crystal & system & functional & remark & soft-mode fraction of the ionic dielectric constant along c \\
\hline
La-doped anatase TiO2 with 2 La substituting for Ti and 1 oxygen vacancy per 16 formula units & lowest arrangement found, stress-free, space group Pm, the ideal anatase cell's axes a ≤ b & LDA & the same calculation in r2SCAN+rVV10 missed its lab check; the anatase cell is partly reconstructed; functionals give different space groups; the cell is polar, so this may be a frozen ferroelectric's response & 0.13 \\